{"formula": "anatase titania", "case": "Al-F pair (Al_{Ti}–F_{O}), charge 0, atom: Ti with 5 O at 1.83 to 1.98 Å and 1 F at 2.09 Å, 2.1 Å from the defect", "xc": "DFT (r2SCAN)", "ground-state q_Bader(Ti) [e]": 2.32, "Ti Bader charge variation ΔQ with respect to the perfect lattice [e]": -0.01}
{"formula": "pristine (001) facet of C54-type TiSi2", "case": "surface Ti atom (bonded to 7 Si, and to C of the adsorbate; level with the adsorbate-free surface's top heavy atom) beside intact adsorbed SiMe3(NHSiMe3), coverage = 0.64/nm2", "xc": "r2SCAN on r2SCAN+rVV10 geometries", "remark": "the thin slab distorts; the surface is metastable, as it has a lower form; a bond of the surface opens", "Bader atomic charge q(Ti) in the electronic ground state [e]": 1.27, "final-state Bader charge of Ti, including the core-hole charge [e]": 0.88}
{"formula": "O-terminated TiN(111) (1 ML of O on the sites of the next N layer, with H on one third of the O atoms)", "case": "surface Ti atom (bonded to 3 O, and to O of the adsorbate; 0.6 Å above the adsorbate-free surface's top heavy atom) beside reacted O3 (split into O (on Ti) and O2 (on Ti)), coverage = 1.08/nm2", "xc": "r2SCAN on r2SCAN+rVV10 geometries", "remark": "an idealized termination; other products may be lower", "Bader atomic charge q(Ti) in the electronic ground state [e]": 2.23, "final-state Bader charge of Ti, including the core-hole charge [e]": 1.89}
{"formula": "metal-insulator-metal stack (amorphous HfO2, TiN(001) electrodes, O excess of 5.2 atoms/nm²)", "case": "Ti atom (bonded to 5 N at 2.00 to 2.13 Å and 1 F at 2.17 Å; bonded to the added F; 4.1 Å into the electrode from the electrode's outer plane) at interstitial F (2.3 Å into the electrode from the electrode's outer plane) in a stack", "xc": "DFT (r2SCAN)", "remark": "one small model of the interface; the stack has a lower, rebuilt form; includes a wider rearrangement of the stack; atoms move off their sites; a lower structure may be missing", "net atomic charge of Ti from Bader analysis of the ground state [e]": 1.80}